Simulation summary

Q: What does DFT-PBEsol give for FeAlGe (P4/nmm)?
A: The lattice constant a is 3.915 Å and the lattice constant c is 5.468 Å.

Task: estimate the DFT-r2SCAN result for a manganese dopant on a vanadium site (Mn_V) in Zr2V3Ir (R-3m) (substitution level 1/12).
Answer: lattice constant a 5.154 Å, lattice constant c 12.81 Å, mean distance from the doped site to its 6 nearest neighbours 2.542 Å and change in volume per atom -1.015 %

Task: estimate the DFT-r2SCAN result for Mn substituting for In in CuInTe2 (I-42d) (10% Mn).
Answer: lattice constant a 6.217 Å, lattice constant c 12.44 Å, mean distance from the doped site to its 4 nearest neighbours 2.725 Å and change in volume per atom -0.918 %

Task: estimate the DFT-r2SCAN result for Fe substituting for In in SrLa2InN (P2/m) (1 in 6).
Answer: lattice constant a 5.160 Å, lattice constant b 5.037 Å, lattice constant c 5.371 Å, mean distance from the doped site to its 12 nearest neighbours 3.338 Å and change in volume per atom 0.765 %